Q: What does transition-state theory on ωB97M-V//r2SCAN+rVV10 give for the reaction O-H* + LaCp3 → O-La(C5H5)2* + CpH (LaCp3 = tris(cyclopentadienyl)lanthanum) on amorphous SiO₂ surface with an OH density of 4.1 nm⁻² (1.45 nm² slab cell, gas phase at 10 Pa) (remark: not checked against measurements; one patch of a glass that a learned potential made; the slab has a lower form)?
A: The Arrhenius activation energy for desorption of the gaseous product at 250 °C is 0.59 eV and the log10 k in s⁻¹ for the product desorption step at 250 °C is 11.0.

Q: What does transition-state theory on r2SCAN+rVV10 give for the reaction OH* + toluidine → C7H8N* + H2O (toluidine = p-toluidine) on amorphous HfO₂ surface with an OH density of 6.7 nm⁻² (1.19 nm² slab cell, gas phase at 10 Pa) (remark: not checked against measurements; one patch of a glass that a learned potential made; with estimated vibrations)?
A: The Arrhenius activation energy for desorption of the gaseous product at 250 °C is 0.94 eV, the log10(A_des / s⁻¹) for the gaseous product at 250 °C is 16.6 and the log10 k in s⁻¹ for the product desorption step at 250 °C is 7.6.